{"formula": "Imm2 Cu2SnTe3(121) on P63/mmc Ru(10-11), fit 4", "xc": "r²SCAN+rVV10", "work of separation [J/m²]": 2.63, "shortest distance across [Å]": 2.53, "contact potential [eV]": -0.159}
{"formula": "tetragonal Nb3B2(100)/cubic RuAl(110) interface", "xc": "r²SCAN+rVV10", "work of separation [J/m²]": 4.37, "shortest distance across [Å]": 2.21, "contact potential [eV]": -0.821}
{"formula": "TaN(10-11) (P-62m)/hexagonal ScB2(10-11) interface", "xc": "r²SCAN+rVV10", "work of separation [J/m²]": 3.24, "shortest distance across [Å]": 1.51, "contact potential [eV]": 0.267}
{"formula": "cubic MgS(100)/cubic BAs(110) interface", "xc": "r²SCAN+rVV10", "work of separation [J/m²]": 0.284, "shortest distance across [Å]": 2.01, "interface dipole [eV]": -1.04}
{"formula": "fcc Cu(111)/rhombohedral CaPtF6(01-12) interface, fit 2", "xc": "r²SCAN+rVV10", "remark": "this method failed a lab check: work of separation", "work of separation [J/m²]": 0.951}
{"formula": "ε-GaSe(0001)/β-Lu2Si2O7(110) interface", "xc": "r²SCAN+rVV10", "work of separation [J/m²]": 0.374, "shortest distance across [Å]": 2.99, "interface dipole [eV]": -0.429}
{"formula": "Pm-3m SrTiO3(100) on I41/amd TiO2(112)", "xc": "r²SCAN+rVV10", "work of separation [J/m²]": 0.934, "shortest distance across [Å]": 2.12, "interface dipole [eV]": 0.446}
{"formula": "hexagonal ZrB2(0001)/hexagonal NbAu2(10-10) interface", "xc": "r²SCAN+rVV10", "work of separation [J/m²]": 6.40, "shortest distance across [Å]": 2.32, "contact potential [eV]": 2.06}
{"formula": "Fm-3m Pt(100) on P63/mmc Ru2B3(10-11), fit 2", "xc": "r²SCAN+rVV10", "work of separation [J/m²]": 4.97, "shortest distance across [Å]": 2.03, "contact potential [eV]": 0.510}
{"formula": "pyrochlore Ca2Ta2O7(110)/cubic CdS(110) interface", "xc": "r²SCAN+rVV10", "work of separation [J/m²]": 0.430, "shortest distance across [Å]": 2.26, "interface dipole [eV]": -0.292}
{"formula": "rhombohedral MoS2(0001)/thortveitite-type In2Si2O7(110) interface", "xc": "r²SCAN+rVV10", "work of separation [J/m²]": 0.344, "shortest distance across [Å]": 2.85, "interface dipole [eV]": -0.282}
{"formula": "cubic TiN(100)/cubic HoTe(100) interface", "xc": "r²SCAN+rVV10", "work of separation [J/m²]": 1.18, "shortest distance across [Å]": 2.35, "contact potential [eV]": -0.488}
{"formula": "R-3m BaNiF6(11-20) on P63mc InN(0001)A", "xc": "r²SCAN+rVV10", "work of separation [J/m²]": 1.59, "shortest distance across [Å]": 1.48}
{"formula": "hexagonal Be(0001)/orthorhombic NiGe(101) interface", "xc": "r²SCAN+rVV10", "work of separation [J/m²]": 3.09, "shortest distance across [Å]": 2.15, "contact potential [eV]": 0.657}
{"formula": "tetragonal Sn(101)/tetragonal TiAl(101) interface, fit 3", "xc": "r²SCAN+rVV10", "work of separation [J/m²]": 2.19, "shortest distance across [Å]": 2.74, "contact potential [eV]": 0.0461}
{"formula": "cubic SnF3(110)/hexagonal MoSe2(0001) interface", "xc": "r²SCAN+rVV10", "work of separation [J/m²]": 0.210, "shortest distance across [Å]": 3.08, "interface dipole [eV]": 0.109}